At the r²SCAN+rVV10 level, Bi2PtPdBa (space group #11) shows a width of hyperbolic range of 0.00 eV and a mean interband ε2 from 800 to 2500 nm of 30.
At the r2SCAN level, Zn11Nd3 (space group #71) shows a width of hyperbolic range of 0.00 eV and a mean interband ε2 from 800 to 2500 nm of 44.
According to r2SCAN, Sr2NiCu3Ge4 (space group P-4m2) has a width of hyperbolic range of 0.00 eV and a mean interband ε2 from 800 to 2500 nm of 33.
According to r2SCAN, Sr3Mg7Pt4 (space group C2/m) has a width of hyperbolic range of 0.00 eV and a mean interband ε2 from 800 to 2500 nm of 40.
According to r2SCAN, LaPd6B (space group R-3m) has a width of hyperbolic range of 0.00 eV and a mean interband ε2 from 800 to 2500 nm of 27.
At the r2SCAN level, CuAu3Al2 (space group Imma) shows a width of hyperbolic range of 0.00 eV and a mean interband ε2 from 800 to 2500 nm of 27.
According to r2SCAN, Ga5Pd2La4 (space group #10) has a width of hyperbolic range of 0.00 eV and a mean interband ε2 from 800 to 2500 nm of 45.
According to r2SCAN, Zn8CaLi3 (space group #156) has a width of hyperbolic range of 0.00 eV and a mean interband ε2 from 800 to 2500 nm of 65.